r2SCAN+rVV10 run on monoclinic C₂H₆O₆P₂Pu (P2₁/c), (100) face, H termination above 2 H finished: magnetic moment within the atomic spheres of the uppermost Pu atoms = 3.54 μ_B
r2SCAN+U run on monoclinic Y₂AlCrO₆ (P2₁/c), (101̄) face, 2 O termination above O finished: magnetic moment within the atomic spheres of the uppermost Cr atoms = 2.33 μ_B
r2SCAN+rVV10 run on hexagonal Pr₂Co₂I (P6₃/mmc), (101̄1) face, Pr termination above Co, Co, Pr and I (remark: 4f moments left out) finished: magnetic moment within the atomic spheres of the uppermost Co atoms = 1.64 μ_B
DFT (r2SCAN) run on Ba3Y2Cu2PtO10 (C2/m), (100) surface, ending in YO2 over O finished: magnetic moment within the atomic spheres of the uppermost Cu atoms = 0.59 μ_B
DFT (r2SCAN) run on triclinic V₄O₇ (P1̄), (001) face, O termination above V finished: magnetic moment within the atomic spheres of the uppermost V atoms = 0.78 μ_B
DFT (r2SCAN) run on cubic MnSc₂S₄ (Fd3̄m), (111) face, a half-occupied layer of Sc termination above Mn and 3 S finished: magnetic moment within the atomic spheres of the uppermost Mn atoms = 4.08 μ_B
r2SCAN+U run on orthorhombic BiCrO₃, (010) face, a half-occupied layer of BiO termination above O finished: magnetic moment within the atomic spheres of the uppermost Cr atoms = 2.34 μ_B
DFT (r2SCAN) run on orthorhombic Ba₂TaO₅ (Pnma), (001) face, Ba termination above O finished: magnetic moment within the atomic spheres of the uppermost O atoms = 0.37 μ_B
DFT (r2SCAN) run on YRuO4 (P21/c), (10-1) surface, ending in 2 O over O finished: magnetic moment within the atomic spheres of the uppermost Ru atoms = 0.24 μ_B
r2SCAN+U run on monoclinic HfVO₄ (C2/m), (010) face, HfVO₄ termination above HfVO₄ finished: magnetic moment within the atomic spheres of the uppermost V atoms = 0.72 μ_B
DFT (r2SCAN) run on tetragonal Fe₃B₂ (P4/mbm), (201) face, B termination above Fe finished: magnetic moment within the atomic spheres of the uppermost Fe atoms = 2.42 μ_B
DFT (r2SCAN) run on NiAs-type CoSe (P6₃/mmc), (101̄0) face, Se termination above 2 Co finished: magnetic moment within the atomic spheres of the uppermost Co atoms = 1.75 μ_B
DFT (r2SCAN) run on orthorhombic Fe₅B₆ (Cmmm), (010) face, a half-occupied layer of Fe termination above B finished: magnetic moment within the atomic spheres of the uppermost Fe atoms = 2.19 μ_B
DFT (r2SCAN) run on cubic YbNi₄Cd (F4̄3m), (110) face, a half-occupied layer of Ni termination above YbNi₂Cd finished: magnetic moment within the atomic spheres of the uppermost Yb atoms = 0.38 μ_B
r2SCAN+rVV10 run on triclinic CuC₂S₂O₆F₆ (P1̄), (100) face, CS termination above OF finished: magnetic moment within the atomic spheres of the uppermost Cu atoms = 0.71 μ_B
r2SCAN+U run on BaVSi2O7 (I4/m), (103) surface, ending in O over O, O and BaSiO finished: magnetic moment within the atomic spheres of the uppermost V atoms = 0.73 μ_B
DFT (r2SCAN) run on tetragonal MnFe₄B₂P (I4/mcm), (001) face, a half-occupied layer of P termination above 2 Fe finished: magnetic moment within the atomic spheres of the uppermost Fe atoms = 2.24 μ_B, magnetic moment within the atomic spheres of the uppermost Mn atoms = 2.55 μ_B
DFT (r2SCAN) run on monoclinic YIrO₄ (P2₁/c), (101̄) face, 2 O termination above O finished: magnetic moment within the atomic spheres of the uppermost Ir atoms = 0.10 μ_B
r2SCAN+U run on monoclinic Ba₂Ni₂ClF₇ (P2₁/m), (010) face, a half-occupied layer of F termination above Ba₂Ni₂ClF finished: magnetic moment within the atomic spheres of the uppermost Ni atoms = 1.71 μ_B
r2SCAN+U run on orthorhombic BaCrF₅ (P2₁2₁2₁), (010) face, F termination above 2 F finished: magnetic moment within the atomic spheres of the uppermost Cr atoms = 2.33 μ_B
DFT (r2SCAN) run on tetragonal GdCu₂Sn₂ (P4/nmm), (102) face, Cu termination above Gd finished: magnetic moment within the atomic spheres of the uppermost Gd atoms = 7.11 μ_B
r2SCAN+U run on CrVO4-type FePO₄, (112) face, O termination above O, O and PO finished: magnetic moment within the atomic spheres of the uppermost Fe atoms = 3.84 μ_B
DFT (r2SCAN) run on tetragonal BaFeNiAs₂ (I4̄m2), (001) face, a half-occupied layer of Ba termination above As finished: magnetic moment within the atomic spheres of the uppermost Fe atoms = 2.79 μ_B
DFT (r2SCAN) run on tetragonal MnPd₄ (I4/m), (121) face, MnPd₄ termination above MnPd₄ finished: magnetic moment within the atomic spheres of the uppermost Mn atoms = 4.30 μ_B
r2SCAN+U run on thortveitite-type Mn₂P₂O₇, (111̄) face, a half-occupied layer of O termination above O and Mn finished: magnetic moment within the atomic spheres of the uppermost Mn atoms = 4.06 μ_B
DFT (r2SCAN) run on trigonal Fe₂Co₃Ge (P3̄m1), (101̄0) face, a half-occupied layer of CoGe termination above FeCo finished: magnetic moment within the atomic spheres of the uppermost Co atoms = 1.88 μ_B, magnetic moment within the atomic spheres of the uppermost Fe atoms = 3.14 μ_B
r2SCAN+U run on triclinic Na₂MnP₂O₇ (P1̄), (011̄) face, NaO termination above O finished: magnetic moment within the atomic spheres of the uppermost Mn atoms = 4.18 μ_B
DFT (r2SCAN) run on monoclinic Fe₇Sn₈ (P2/m), (101̄) face, a half-occupied layer of Fe termination above Sn finished: magnetic moment within the atomic spheres of the uppermost Fe atoms = 2.92 μ_B
r2SCAN+rVV10 run on trigonal NiGa₂Se₄ (P3̄m1), (0001) face, Se termination above Ga finished: magnetic moment within the atomic spheres of the uppermost Ni atoms = 1.32 μ_B
DFT (r2SCAN) run on tetragonal Ba₂RhN₂ (I4/mmm), (110) face, Ba₂RhN₂ termination above Ba₂RhN₂ finished: magnetic moment within the atomic spheres of the uppermost Rh atoms = 0.25 μ_B
DFT (r2SCAN) run on perovskite CuSeO₃ (Pnma), (101) face, O termination above 2 Se, 2 O and 2 O finished: magnetic moment within the atomic spheres of the uppermost Cu atoms = 0.64 μ_B
DFT (r2SCAN) run on Nb4Fe2N (Fd-3m), (100) surface, ending in half a plane of Nb over Nb finished: magnetic moment within the atomic spheres of the uppermost Fe atoms = 2.69 μ_B